r2SCAN+rVV10 run on SnF4 in Ccce finished: D_calc = 5.58 g/cm3, cohesive energy of the solid = 4.02 eV atom⁻¹; vs measured: SnF4 (I4/mmm): cohesive energy = 3.69 eV per atom (heats of formation); SnF4 (tetragonal, I4/mmm): density = 4.78 g/cm³